Computed values

CsZnInCl6 (space group P312) by LDA => calculated bandgap 3.54 eV
HfSnS₄ (space group P3̄m1) by HISS+SOC => calculated bandgap 2.27 eV
Ga2CuAgO4 (space group P-6m2) by evGW0@r²SCAN => calculated bandgap 1.58 eV
Au₂Sn₃ (space group P6₃/mmc) by WC => calculated bandgap 0.00 eV